Computed values

Compound & Symmetry & Theory & Remark & Enthalpy of formation [eV/atom] \\
\hline
BrIK$_{4}$O & I4mm & r2SCAN & - & -1.64 \\
Mo$_{6}$B$_{2}$Ge & P312 & PBEsol & - & 0.22 \\
Sc$_{2}$NO & R$\bar{3}$m & HSE06 & - & -2.64 \\
CdIn$_{2}$LaZn & I4mm & WC & - & -0.39 \\
LaAuOS & Cmme & MS0 & - & -2.15 \\
SrCaAu$_{2}$Zn & Imm2 & LDA & doubtful: it includes the strain energy of another functional's geometry & -0.61 \\
W$_{2}$AlNi & Pmm2 & r2SCAN & - & 0.11 \\
Nb$_{4}$Ru & R$\bar{3}$m & MS0 & - & -0.21 \\
RuIrCu & P4/nmm & OFR2 & doubtful: it includes the strain energy of another functional's geometry & 0.04 \\
CdMn$_{2}$SnO$_{6}$ & R3 & mBEEF & doubtful: it includes the strain energy of another functional's geometry & -1.81 \\
Ca$_{4}$Ag$_{3}$AuSb$_{4}$ & Imm2 & SevenNet-l3i5 (machine-learned potential) & - & -0.72 \\
Sc$_{2}$Te$_{3}$ & P2$_{1}$/m & rev-vdW-DF2 & doubtful: it includes the strain energy of another functional's geometry & -1.23 \\
CaSnSeTe & Pmm2 & r2SCAN & - & -1.18 \\
HfSnO4 & I41/amd & MACE-MPA-0+D3(BJ) (machine-learned potential) & - & -2.57 \\
CdHg4SeTe4 & R3m & LDA & doubtful: it includes the strain energy of another functional's geometry & -0.18 \\
HfTiWC2 & R3m & N12 & - & -0.64 \\
CsRbTeF$_{6}$ & P3 & LDA & - & -2.57 \\
TaRh2Al3 & P4/mmm & HSE06 & - & -0.99 \\
BaCaAg$_{2}$As$_{2}$ & P$\bar{3}$m1 & PBEsol & - & -0.79 \\
BaTaBiO$_{6}$ & P312 & r2SCAN & - & -2.34 \\
Y$_{2}$Hf$_{2}$Ru$_{3}$Ir & I4mm & PBEsol & - & -0.63 \\
Ba2Pb2SbSe2Br & I4/mmm & PBEsol & - & -1.09 \\
BiNbO$_{4}$ & Pbcn & r2SCAN+D3(BJ) & - & -2.30 \\
NbNiCuIn & F-43m & PET-OMat-S (machine-learned potential) & - & -0.05 \\
W2NbAl & P42/mmc & TM & - & -0.14 \\
VZn$_{3}$ & Cmcm & r2SCAN & - & 0.01 \\
Mg$_{2}$AlTaO$_{6}$ & Fm$\bar{3}$m & r2SCAN & - & -2.70 \\
LaYAgZn & F$\bar{4}$3m & PBEsol & - & -0.27 \\
Ir$_{2}$CrGaO$_{8}$ & Immm & rMS-RPBEl & doubtful: it includes the strain energy of another functional's geometry & -1.03 \\
Cs$_{2}$InGaSe$_{4}$ & C2 & r2SCAN+SOC & - & -1.14 \\
TaIrCu$_{2}$ & I4/mmm & HSE06 & doubtful: it includes the strain energy of another functional's geometry & -0.20 \\
Zr$_{2}$WMo$_{3}$N$_{6}$ & P312 & optB86b-vdW & - & -0.93 \\